Computed values

With DFT-HSE06, we obtain for Y substituting for Hf (site 3 of 3) in Hf5RuZn4 [P4/mmm] (20% Y) a calculated HOMO-LUMO energy gap ΔE$_{HL}$ of 0.000 eV.

Calculations on a Cd-for-In substitution (Cd$_{\mathrm{In}}$) in cubic intermetallic ZrAuIn [No. 216] (1 out of 8) with DFT-HSE06 yield a calculated HOMO-LUMO energy gap ΔE$_{HL}$ of 0.000 eV.

Calculations on Te substituting for Sb (site 2 of 2) in In3AlAs2Sb2 [P3m1] (1 in 8) with DFT (LDA) yield a calculated HOMO-LUMO energy gap ΔE$_{HL}$ of 0.000 eV.

With DSH, we obtain for a Te-for-I substitution (Te$_{\mathrm{I}}$) (next to 1 Li and 2 Sc) in monoclinic lithium scandium iodide (LiScI$_{4}$) [No. 12] (1 out of 24) a calculated HOMO-LUMO energy gap ΔE$_{HL}$ of 2.132 eV, a total magnetic moment per cell of 1 μB and a largest local spin magnetic moment μ$_{spin}$ of 0.574 μB.

Calculations on monoclinic VPO$_{4}$F [No. 15] with DFT-HSE06 yield a calculated HOMO-LUMO energy gap ΔE$_{HL}$ of 2.866 eV and a largest local spin magnetic moment μ$_{spin}$ of 0.999 μB.

Calculations on a neutral Ge vacancy (site 6 of 6) in SnSi2Ge3 [Pmm2] (24-atom cell) with DFT-HSE06 yield a calculated HOMO-LUMO energy gap ΔE$_{HL}$ of 0.000 eV.

With OFR2, we obtain for a neutral Sb-on-In antisite (Sb$_{\mathrm{In}}$) (site 7 of 8) in rhombohedral ordered InP$_{0.875}$Sb$_{0.125}$ [No. 160] (simulation box of 48 atoms) a calculated HOMO-LUMO energy gap ΔE$_{HL}$ of 0.057 eV.

Calculations on a neutral missing Hg atom (v$_{\mathrm{Hg}}$) (next to 4 Te) in trigonal HgZn$_{2}$SeTe$_{2}$ [No. 156] (simulation box of 36 atoms) with DFT-PBEsol yield a calculated HOMO-LUMO energy gap ΔE$_{HL}$ of 0.000 eV.